Calculated properties

crystal	space group	system	method	remark	result
rock-salt ScSe	Fm$\bar{3}$m, #225	r2SCAN-relaxed structure	HSE06	the lattice has imaginary phonons at 295 K in one or more functionals	ρ₀λ product (constant mean free path approximation) 9.52 ×10⁻¹⁶ Ω m²
InGaZnO$_{4}$	P2/m, #10	H–O defect pair ($\mathrm{H_{i}}$–$\mathrm{O_{i}}$), row-ordered Ga/Zn, charge state -1	r2SCAN	-	Bader charge of one O atom 0.5 Å from the defect center -1.26 e; average Bader charge of 2 Zn atoms 2.1 Å from the defect center 1.36 e; Bader charge of one Ga atom 2.1 Å from the defect center 1.97 e; average Bader charge of 3 O atoms 2.3 Å from the defect center -1.29 e; average Bader charge of 2 O atoms 2.5 Å from the defect center -1.31 e; Bader charge of one O atom 2.6 Å from the defect center -1.31 e
formation of surface-bound AlCl₂ and acac fragments from Al(acac)Cl₂ adsorbed on the Al/Sc-terminated (111) facet of Al₃Sc	-	acac: acetylacetonate	RPBE//rev-vdW-DF2	-	barrier height from the adsorbed reactant to the transition state 0.55 eV; transition-state energy relative to the gas-phase reactant 0.65 eV
amorphous In-Ga-O with In:Ga = 3:1	-	O atom (of a hydroxyl; neighbours Ga at 2.03 Å (which has 6 O), In at 2.29 Å (6 O), In at 2.32 Å (4 O); H at 0.966 Å; 0.97 Å from the defect) at interstitial H (charge -1; as a hydroxyl; nearest metals In at 2.6 Å, Ga at 2.6 Å, In at 2.8 Å, In at 2.8 Å and In at 3.1 Å)	HSE06 ΔSCF on r2SCAN geometries	a learned potential made the glass; it may ionize in a larger cell; metals trap two of the electrons, and in HSE06 such forms are almost never as stable as charge +1; includes a lasting rearrangement of the glass; without the cell's charged background, about 0.2 eV higher per unit of positive charge	oxygen 1s core-level binding energy minus its mean value in the film without defects 1.12 eV
amorphous organosilicate dielectric (SiCOH) averaging 0.67 methyl groups per silicon atom (simulated as Si$_{27}$C$_{18}$O$_{45}$H$_{54}$)	-	reaction Si-O + HBr → Si-Br + H-O of one molecule with one Si-O bond, lowest of all such bonds tested	rev-vdW-DF2 on r2SCAN+rVV10 geometries	barely checked against measurements; the glass is a bond-switching model; probably about 0.2 eV too low, to judge by coupled cluster on molecules	relative TS energy ΔE$_{TS}$ (w.r.t. the gas-phase reactant and guest-free glass) 0.72 eV
β-SiC	-	interstitial As ($\mathrm{As_{i}}$) diffusion, path: the lowest for long-range travel, charge +1	PBEsol	a change of spin could lower the barrier; a rival form or path lies close; not checked against measurements	migration volume ΔV$_{m}$ = ∂E$_{m}$/∂P -5.9 Å^3; biaxial strain sensitivity of the activation energy for migration, (001) plane, tension positive, signed minimum over orientations 59 meV/%; maximum ∂E$_{m}$/∂ε$_{biax}$ over orientations, (001) plane, tensile strain positive 153 meV/%; minimum strain derivative of the migration barrier over orientations, uniaxial stress along [110] (tensile strain positive) -36 meV/%; highest change in migration barrier per unit tensile strain over all orientations, uniaxial stress along [110] 152 meV/%
CoSi$_{2}$(111) without adsorbates, its outer trilayer consisting of one Co plane between two Si planes	-	Cl atom (bonded to Si and Co of the surface) of adsorbed atomic Cl, coverage 0.91 × 10¹⁴ cm⁻²	RPBE ΔSCF on r2SCAN+rVV10 geometries	its lab check passed, but had no case like this	Cl 2p3/2 XPS peak position on a Fermi-referenced binding-energy scale calibrated with one measured line 198.82 eV
the reaction Rh(Cp)* + H* → Rh* + CpH* on Si-terminated MnP-type RhSi(011) (axes b < a < c)	-	-	r2SCAN+rVV10//rev-vdW-DF2	the same calculation in rev-vdW-DF2 missed its lab check; the path may rise further; only an estimate, as no saddle converged	activation barrier from reactants adsorbed at infinite separation 2.48 eV
single NbOBr$_{2}$ sheet adopting the NbOI$_{2}$ crystal structure	-	subjected to -4% biaxial strain, after structural optimization of a polar input geometry	PBEsol	not checked against measurements; it has no polar well	valence band edge referenced to the upper vacuum level -5.630 eV; CB edge position vs. top vacuum level -4.943 eV
Heusler LuCu2In	Fm-3m	-	r2SCAN + Boltzmann transport with electron-phonon scattering	this method missed its lab check	ρ$_{ph}$(295 K) 14.0 μΩ-cm; phonon-limited electron mean free path at 295 K, calculated as ρλ divided by the phonon-limited resistivity 9.81 nm
the gas-phase dissociative ionization e⁻ + AlF2I → AlFI + F⁺ + 2 e⁻	-	-	ωB97M-V//ωB97X-D3(BJ)	not checked against measurements	minimum energy thermochemically required for the reaction at 0 K 23.98 eV
Al	Fm$\bar{3}$m, #225	cleavage through a sheet of Pt on Al sites in the (111) plane, 3.63 Pt atoms/nm² (1 per 4 primitive surface cells), charge-neutral supercell, cleaved between atomic layers 2.30 Å apart, Pt on the relaxed cleavage surface	r2SCAN	-	work function (of the face with Pt) 4.17 eV
ferroelectric LiTaO3	R3c	B on Li's site	DD-RSH-CAM	a charge may not be stable	ZPL energy for hole capture by the +1 charge state 5.69 eV; reorganisation energy λ for hole capture by a centre of charge +1 0.89 eV; avg. phonon energy (h⁺ capture at q = +1) 93 meV; S (Huang–Rhys, lower bound) for h⁺ capture at q = +1 9.6; classical barrier for nonradiative hole capture in charge state +1 6.45 eV; luminescence peak if a centre of charge +1 captures a hole radiatively 4.79 eV
gas-phase dissociative electron attachment e⁻ + RhCp(CO)(PMe3) → RhCp(CO)⁻ + PMe3	-	-	r2SCAN-D4//ωB97X-D3(BJ)	not checked against measurements	minimum energy thermochemically required for the reaction at 0 K 1.08 eV
H transfer from adsorbed CH$_{3}$CH$_{2}$CH$_{2}$CH$_{3}$ to the Ni/Si-terminated NiSi(010) surface (unit cell with b < a < c) to give CH$_{3}$CH$_{2}$CH$_{2}$CH$_{2}$* and H*	-	-	optB88-vdW//rev-vdW-DF2	not checked against measurements	reaction energy E$_{rxn}$, non-interacting separate adsorbates -0.53 eV
layer of adsorbed NO on silicon-terminated TaSi$_{2}$ (10$\bar{1}$2)	-	lateral cell area: 1.53 nm²	rev-vdW-DF2	not checked against measurements; the surface itself rearranges; at best metastable in rev-vdW-DF2; a forced packing, past saturation	E$_{ads}$ per adsorbate at 10.5 nm⁻² (average, negative = bound) -1.88 eV